Experiment gives K2WCl6 (Fm-3m) a formation enthalpy of -1380 kJ/mol (single crystal, 298 K). K2WCl6 (Fm-3m) was studied in PBE, where its formation energy from the elements equals -1.34 eV/atom.
Within PBEsol, a neutral sulfur monovacancy (site 3 of 4) in MgZn4S4Se (Cm) (30-atom cell, chemical potentials of the pure elements) is found to have a formation enthalpy of 3.76 eV.
Neutral antisite magnesium on the lead sublattice in MgYAuPb (I-4m2) (referenced to the elemental phases, 32 atoms per supercell, biaxial ε_∥ = -1% in (001)) was studied in PET-OMat-S (machine-learned potential), where its formation enthalpy equals 0.25 eV.
Within LAK, W2MoO9 (Cmmm) (remark: doubtful: it includes the strain energy of another functional's geometry) is found to have a formation energy from the elements of -2.24 eV/atom.
Within MEAM (force field), the (100) face of CrNi3 (I4/mmm) (3.5 Å thick film) (remark: not the ground state) is found to have an E_surf of 1.92 J m⁻².
Si2AsP3O14 (P1) was studied in HSE06, where its calculated energy gap equals 5.83 eV.
Within vdW-DF-cx, a lead atom occupying an indium lattice site (next to 1 In, 1 S and 2 Se) in a sheet of In3GaSe3S (16.7% Pb doping) is found to have an electron work function of 4.75 eV.
Within r2SCAN, hexagonal TaSi2 is found to have an average DOS within approximately ±0.2 eV of the Fermi level of 0.341 states/eV per atom.
K2TiF6 (P-3m1) was studied in r2SCAN, where its calculated energy gap equals 5.47 eV.
A silver atom occupying a cadmium lattice site in H2CdO2 (P-3m1) (+1% biaxial strain in the (0001) plane (indexed on the ordered cell), 1 in 6) was studied in SCAN, where its net spin magnetization integrated over the cell equals 1 Bohr magnetons and its largest on-site spin moment equals 0.494 Bohr magnetons.
Within PBE, a neutral tin monovacancy in Cu3Sn (P6_3/mmc) (in the tin-rich limit, using a cell of 24 atoms) (remark: doubtful: it includes the strain energy of another functional's geometry) is found to have a formation enthalpy of 1.18 eV.
The (11-20) face of MoP (P-6m2) (6.4 Å thick film) was studied in PBEsol, where its electron work function equals 4.61 eV.
Neutral antisite silicon on the titanium sublattice in TiSi (Cmmm) ((010) biaxial strain ε = +0.8%, 32-atom cell, Si-rich limit) was studied in PET-OMat-S (machine-learned potential), where its formation enthalpy equals 0.20 eV.
A sheet of Sn2S3Se (Cm) (2 layers) was studied in PBE+D3(BJ) (remark: doubtful), where its electron effective mass equals 0.38 m_e.
Within HSE06@PBE, the (100) face of GeSi2 (C2/m) (H-capped slab of thickness 11.8 Å) is found to have an ionization potential of 4.91 eV.
Within PBEsol, an ultrathin sheet of Al5GaSe3S3 is found to have a mean nearest-neighbour distance of 2.353 Å, a distance between the outermost atomic planes of 3.104 Å, a unit-cell edge length a of 9.884 Å, a b of 10.97 Å, an average nearest-neighbor distance around Ga (CN = 4) of 2.458 Å and an average nearest-neighbor distance around Al (CN = 4) of 2.433 Å.
Within PBE, Hf2ZrSnO8 (I-42m) is found to have an atomic volume of 11.5 A^3/atom.
Within PBE, the (0001) face of corundum-type Rh2O3 (9.4 Å thick film) is found to have an ionization potential of 4.99 eV.
Within optB88-vdW, TaW2N3 (P-6m2) is found to have an average DOS within approximately ±0.4 eV of the Fermi level of 0.468 states/eV per atom.
A sheet of Ge2CO2 (I-4m2) (4 layers) was studied in PBE+D3(BJ), where its ionization potential equals 7.57 eV.
Within PBE, the (11-20) surface of CdHg2STe2 (P3m1) (6.8 Å film) is found to have a calculated energy gap of 1.06 eV.
The (100) face of Zr2O2STe (P2_1) (17.4 Å thick film) was studied in MACE-MPA-0 (machine-learned potential), where its E_surf equals 0.64 J m⁻².
The (11-20) face of SnGe2Se2Te (P3m1) (8.3 Å thick film) was studied in PBE, where its CBM depth below vacuum equals 4.05 eV.
Within PBE, a neutral O vacancy (next to 3 Ga and 1 Mg) in MgZnGa4O8 (F-43m) (28-atom cell, from the pure elements) is found to have a formation enthalpy of 5.24 eV.